{"formula": "LaRhPdP2(100)", "sg": "P4/nmm, tetragonal", "case": "8.4 Å slab", "xc": "PBEsol", "E_surf [J/m²]": 1.35}
{"formula": "Rb2PdSSe", "sg": "Cmc21", "case": "(100) surface, 7.4 Å film", "xc": "MS-PBEl", "remark": "doubtful: it includes the strain energy of another functional's geometry", "E_surf [J/m²]": 0.52}
{"formula": "RbZnP", "sg": "P63/mmc", "case": "(11-20) surface, 4.1 Å film", "xc": "r²SCAN", "E_surf [J/m²]": 0.41}
{"formula": "MgYNi2Ga2(11-20)", "sg": "P-3m1, trigonal", "case": "8.3 Å slab", "xc": "SevenNet-l3i5 (machine-learned potential)", "E_surf [J/m²]": 0.95}
{"formula": "YHf4Ru5(110)", "sg": "P4/mmm, tetragonal", "case": "9.1 Å slab", "xc": "LDA", "remark": "doubtful: it includes the strain energy of another functional's geometry", "E_surf [J/m²]": 2.66}
{"formula": "Y2Au2Pb", "sg": "P42/mnm", "case": "(100) surface, 4.0 Å film", "xc": "r²SCAN", "E_surf [J/m²]": 1.08}
{"formula": "dititanium nitride (Ti2N)", "sg": "P-31m, trigonal", "case": "(11-20) facet, 10.2 Å slab", "xc": "HISS", "remark": "doubtful: it includes the strain energy of another functional's geometry", "E_surf [J/m²]": 2.77}
{"formula": "YHOSe(010)", "sg": "P21/m, monoclinic", "case": "17.8 Å slab", "xc": "MACE-MPA-0 (machine-learned potential)", "E_surf [J/m²]": 0.61}
{"formula": "Au5Cu(010)", "sg": "Amm2, orthorhombic", "case": "8.5 Å slab", "xc": "EAM (force field)", "E_surf [J/m²]": 1.19}
{"formula": "CoPdNi2(11-20)", "sg": "R3m, rhombohedral", "case": "7.7 Å slab", "xc": "r²SCAN", "E_surf [J/m²]": 1.99}
{"formula": "LaRhSn2(100)", "sg": "Cmcm, orthorhombic", "case": "9.0 Å slab", "xc": "SevenNet-l3i5 (machine-learned potential)", "E_surf [J/m²]": 0.74}
{"formula": "Pd4AuIn(010)", "sg": "C2/m, monoclinic", "case": "5.9 Å slab", "xc": "r2SCAN+SOC", "remark": "doubtful: it includes the strain energy of another functional's geometry", "E_surf [J/m²]": 1.58}
{"formula": "AuSn", "sg": "P4/mmm", "case": "(110) surface, 14.6 Å film", "xc": "r²SCAN", "E_surf [J/m²]": 0.43}
{"formula": "AgZn4", "sg": "Immm", "case": "(110) surface, 9.2 Å film", "xc": "PET-MAD-S 1.6 (machine-learned potential)", "remark": "doubtful: the cells may differ in a second way, such as a distortion that only some of them made, so their differences needn't come from the stated change", "E_surf [J/m²]": 0.58}
{"formula": "ScRu4Sn6(001)", "sg": "I-42m, tetragonal", "case": "9.8 Å slab", "xc": "r2SCAN+D3(BJ)", "E_surf [J/m²]": 1.83}
{"formula": "Ti2NbSb(110)", "sg": "P4/mmm, tetragonal", "case": "12.2 Å slab", "xc": "HSE06", "remark": "doubtful: it includes the strain energy of another functional's geometry", "E_surf [J/m²]": 1.53}
{"formula": "NbRu5Si4", "sg": "P4/mmm", "case": "(101) surface, 8.6 Å film", "xc": "TM", "remark": "doubtful: it includes the strain energy of another functional's geometry", "E_surf [J/m²]": 3.29}
{"formula": "Ta5VMo4(110)", "sg": "P4/mmm, tetragonal", "case": "6.8 Å slab", "xc": "r2SCAN+SOC", "remark": "doubtful: it includes the strain energy of another functional's geometry", "E_surf [J/m²]": 2.89}
{"formula": "RbCuO2(100)", "sg": "C2/c, monoclinic", "case": "12.7 Å slab", "xc": "PBEsol+U+D3", "remark": "doubtful: it includes the strain energy of another functional's geometry", "E_surf [J/m²]": 0.66}
{"formula": "LiCaBi", "sg": "Pnma", "case": "(100) surface, 3.8 Å film", "xc": "rMS-RPBEl", "remark": "doubtful: it includes the strain energy of another functional's geometry", "E_surf [J/m²]": 0.53}
{"formula": "ZrPt7Ge2(100)", "sg": "I4/mmm, tetragonal", "case": "8.0 Å slab", "xc": "HSE06", "remark": "doubtful: it includes the strain energy of another functional's geometry", "E_surf [J/m²]": 1.81}
{"formula": "KInH(11-20)", "sg": "R-3m, rhombohedral", "case": "5.1 Å slab", "xc": "PBEsol", "E_surf [J/m²]": 0.36}
{"formula": "ordered Cd0.5Zn0.5Se(11-20)", "sg": "R3m, rhombohedral", "case": "6.2 Å slab", "xc": "r²SCAN", "E_surf [J/m²]": 0.38}
{"formula": "dicopper tin trisulfide (Cu2SnS3)", "sg": "Cmc21, orthorhombic", "case": "(110) facet, 11.4 Å slab", "xc": "r²SCAN", "E_surf [J/m²]": 0.47}